Computed values

adsorbed HI on Ni/Si-terminated NiSi(111); rev-vdW-DF2 (remark: this method missed its lab check on binding energies; some starts fell apart, so it may be short-lived); harmonic ΔG_ads at 200 °C, 10 Pa 0.66 eV; harmonic ΔG_ads at 300 °C, 10 Pa 0.86 eV; harmonic ΔG_ads at 400 °C, 10 Pa 1.07 eV
perovskite BaTiO₃ supercell of 8 formula units with 1 Ti vacancy and 2 O vacancies, energetically most favorable arrangement found, stress-free monoclinic cell (Cm); DD-PBE0 on r2SCAN+rVV10 geometries (remark: not checked against measurements); calculated E_g 3.72 eV
tantalum trialuminide (I4/mmm), cleavage on the (100) plane, D022 structure, cut between atomic planes 1.92 Å apart, with Ta and Al outermost on both sides; r²SCAN; unrelaxed E_sep (opening δ = 1.05 Å) 2.663 J m⁻²; unrelaxed E_sep (opening δ = 1.4 Å) 3.418 J m⁻²; unrelaxed E_sep (opening δ = 1.9 Å) 3.967 J m⁻²; unrelaxed E_sep (opening δ = 2.6 Å) 4.225 J m⁻²; unrelaxed E_sep (opening δ = 3.6 Å) 4.362 J m⁻²; ideal work of separation (rigid, fully separated) 4.419 J m⁻²
wurtzite GaN (P63mc), B on Ga's site, in its lowest form at each charge; DD-r2SCAN (remark: not checked against measurements); V_rel (q = 0) -13.0 Å^3; rate of change of formation energy with (001) in-plane biaxial tensile strain at charge 0 260 meV/%; formation energy change per unit tensile strain under [100] uniaxial stress, defect charge 0 88 meV/%
bare (111) face of platinum, reaction MoO2Cl2 → MoO2Cl* + Cl* at a full inhibitor layer of (dimethylamino)trimethylsilane (bound by SiMe3(NMe2) → SiC5H14N* + ½ H2; 1.8 per nm²), less one molecule per cell,, 1.67 nm² surface unit cell; rev-vdW-DF2//r2SCAN+rVV10 (remark: not checked against measurements); ΔE, separated reactants → adsorbed products -1.74 eV
clean strained Si(001)-(2×1), ε_∥ = +3.0%, reaction Ge2H6(g) → GeH3* + GeH3* (dissociative adsorption; the two halves go to facing atoms of two dimer rows) at whichever two nearby dimer atoms give the lowest path (bare Si and bare Si), surface cell area 2.51 nm²; transition-state theory on r2SCAN+rVV10 (remark: this method missed its lab check on barriers; the path was followed in a higher electronic state); log10 k_ads→TS (k in s⁻¹) at 800 °C 9.8; log10 k_ads→TS (k in s⁻¹) at 1000 °C 10.2
Ru(0001), with a quarter layer of O in hcp hollows (2×2), reaction Pt(MeCp)Me3 → C9H15Pt* + H* (dissociative adsorption), 1.01 nm² cell; rev-vdW-DF2//r2SCAN+rVV10 (remark: r2SCAN+rVV10 missed its lab check on barriers); activation energy from the adsorbed state 0.97 eV; transition state energy with respect to the isolated reactants -0.04 eV; reverse barrier height E_b,rev 0.17 eV; maximum uphill energy along the reaction pathway, from any state to any later one 0.97 eV
unsupported 8-cation-layer (101) slab cleaved from ferroelectric o-ZrO₂ (Pca21), polar axis: c, biaxial strain: -1.5%, adsorbates per 36 Å² cell: 1 OH⁻ (positive face) + 1 H⁺ (negative face); r2SCAN on r2SCAN+rVV10 geometries (remark: not checked against measurements; rough, as the bare film leaves this phase); total-energy change per pair of compensating surface charges, relative to the bare film, with H₂O consumed (negative if favored) -2.931 eV